1. ZrSSe in P1, Ga substituting for Zr (next to 3 S and 3 Se), 1 in 12: r²SCAN+rVV10 (remark: doubtful: it includes the strain energy of another functional's geometry) substitutional energy 4.67 eV
2. ordered Ge₀.₂₅Si₀.₇₅ in #166, neutral V(Ge) defect, calculated in a cell of 32 atoms: PBE mean outward relaxation of the nearest neighbours around the defect -0.136 angstrom, maximum host-atom displacement 0.160 angstrom
3. TiWMoNi in F-43m, (110) surface, 8.7 Å film: PBE DOS within ~0.2 eV of E_F 1.156 states/eV per atom
4. merenskyite (palladium ditelluride), (112̄0) surface, 6.1-Å-thick slab: PET-MAD-S 1.6 (machine-learned potential) surface energy γ 0.54 J/m2